Computed values

trigonal MoWTi₂S₈ [P3m1], substitutional Cl on the S site (ClS) (site 5 of 8), substitution level 1/24
functional: DFT (r2SCAN)
remark: doubtful: it includes the strain energy of another functional's geometry
substitution energy E_sub: 1.20 eV

Hg4STe3 [I-42m], I substituting for S, 1 in 4
functional: DFT (r2SCAN)
remark: doubtful
substitution energy E_sub: -0.07 eV

rhombohedral Al₂YLaO₆ [R32], substitutional Pb on the Al site (PbAl), substitution level 1/8
functional: DFT (PBEsol)
substitution energy E_sub: 8.87 eV

zinc-blende GdO, substitutional Zr on the Gd site (ZrGd), substitution level 1/16
functional: DFT (r2SCAN)
remark: doubtful: it includes the strain energy of another functional's geometry
substitution energy E_sub: 1.04 eV

trigonal Mo₃WSe₂Te₆ [P3m1], substitutional Br on the Se site (BrSe) (next to 3 W), substitution level 1/6
functional: rev-vdW-DF2
substitution energy E_sub: 0.95 eV

rhombohedral Sb₂Se₂Te [R3m], substitutional Br on the Te site (BrTe), +2% (0001) epitaxial strain, dopant fraction 1/7
functional: r²SCAN+rVV10
remark: doubtful: it includes the strain energy of another functional's geometry
substitution energy E_sub: -0.29 eV

cubic AlV₃ [Pm-3n], substitutional Ga on the Al site (Ga_Al), substitution level 1/8
functional: PET-OMat-S (machine-learned potential)
substitution energy E_sub: -0.14 eV

Nb4As3P [Cm], Se substituting for P, 1 in 6
functional: DFT (PBEsol)
substitution energy E_sub: 0.57 eV

rhombohedral Ga₂TeSe [R3m], substitutional As on the Te site (AsTe), biaxially strained by -1% in the ordered crystal's own (0001) plane, 1 out of 7
functional: PET-MAD-S 1.6+D3(BJ) (machine-learned potential)
substitution energy E_sub: 0.48 eV

A15 PtNb₃, substitutional Zr on the Nb site (ZrNb), substitution level 1/24
functional: DFT (PBE)
remark: doubtful: it includes the strain energy of another functional's geometry
substitution energy E_sub: -0.30 eV

ZrCu2Cd [Fm-3m], Zn substituting for Cu, 1 in 16
functional: PET-MAD-S 1.6 (machine-learned potential)
substitution energy E_sub: -0.16 eV

HfZr3N4 [R-3m], Sn substituting for Zr (site 2 of 2), 1 in 12
functional: SCAN
remark: doubtful: it includes the strain energy of another functional's geometry
substitution energy E_sub: 6.97 eV

ilmenite NbLiO₃, substitutional N on the O site (NO), substitution level 1/24
functional: r²SCAN+D3(BJ)
remark: doubtful: it includes the strain energy of another functional's geometry
substitution energy E_sub: 5.37 eV

monoclinic SrSO₃ [P2₁/m], substitutional Se on the S site (SeS), substitution level 1/6
functional: DFT (PBEsol)
substitution energy E_sub: 1.59 eV

ZrTi3Si4 [Pm], W substituting for Zr, 1 in 4
functional: DFT (LDA)
substitution energy E_sub: 1.75 eV

TaWSi4 [Cmmm], V substituting for Ta, 1 in 6
functional: DFT (PBEsol)
substitution energy E_sub: -0.05 eV

rhombohedral AgYF₄ [R-3m], substitutional Hf on the Y site (HfY), substitution level 1/4
functional: DFT (PBE)
remark: doubtful
substitution energy E_sub: 2.63 eV

tetragonal VHfSi [P4/nmm], substitutional Ge on the Si site (Ge_Si), substitution level 1/8
functional: SCAN
remark: doubtful: it includes the strain energy of another functional's geometry
substitution energy E_sub: 0.13 eV

orthorhombic PtSi, substitutional As on the Si site (AsSi), substitution level 1/16
functional: DFT (LDA)
remark: doubtful: it includes the strain energy of another functional's geometry
substitution energy E_sub: 1.28 eV

KAu5 [P6/mmm], Ba substituting for K, 1 in 6
functional: PET-MAD-S 1.6 (machine-learned potential)
substitution energy E_sub: -1.57 eV

trigonal C₂As₂Te [P-3m1], substitutional Se on the Te site (SeTe), substitution level 1/7
functional: PET-OMat-S (machine-learned potential)
remark: doubtful: it includes the strain energy of another functional's geometry
substitution energy E_sub: -0.07 eV

chalcopyrite LiGaTe2 [I-42d], Al substituting for Ga, 1 in 10
functional: DFT (LDA)
remark: doubtful: it includes the strain energy of another functional's geometry
substitution energy E_sub: -0.40 eV

orthorhombic Ni₃CoSi₈ [Cmmm], substitutional Li on the Ni site (LiNi) (site 1 of 2), substitution level 1/6
functional: SevenNet-l3i5 (machine-learned potential)
substitution energy E_sub: 1.94 eV

trigonal Sc₂YN₃ [P-3m1], substitutional O on the N site (ON) (next to 3 Sc and 3 Y), substitution level 1/12
functional: SevenNet-0 (machine-learned potential)
substitution energy E_sub: -2.98 eV

trigonal WNbS₃Se [P3m1], substitutional Ta on the W site (TaW), substitution level 1/4
functional: PBE+D3(BJ)
substitution energy E_sub: -0.63 eV

HgSe [P3221], Zn substituting for Hg, 1 in 12
functional: r²SCAN+D3(BJ)
substitution energy E_sub: -0.67 eV

orthorhombic Nb₂CN [Imm2], substitutional O on the N site (ON), substitution level 1/8
functional: MACE-MPA-0 (machine-learned potential)
substitution energy E_sub: -1.24 eV

orthorhombic Ni₂CoSi₆ [Immm], substitutional As on the Si site (AsSi) (next to 2 Co and 2 Ni), substitution level 1/24
functional: DFT (r2SCAN)
substitution energy E_sub: 1.24 eV

CaS [R-3m], As substituting for S, under +1.2% of biaxial strain in the (111) plane, 1 in 16
functional: PET-OMat-S (machine-learned potential)
substitution energy E_sub: 3.03 eV

zinc-blende BAs, substitutional Se on the As site (SeAs), substitution level 1/16
functional: PW91
remark: doubtful: it includes the strain energy of another functional's geometry
substitution energy E_sub: 2.03 eV

tetragonal SiC [I-4m2], substitutional Bi on the Si site (BiSi), +0.5% (001) epitaxial strain, dopant fraction 1/16
functional: WC
remark: doubtful: it includes the strain energy of another functional's geometry
substitution energy E_sub: 5.65 eV

trigonal Hf₄S₂Se₃Te₃ [P3m1], substitutional Nb on the Hf site (NbHf) (site 3 of 4), substitution level 1/12
functional: r²SCAN+D3(BJ)
substitution energy E_sub: 1.95 eV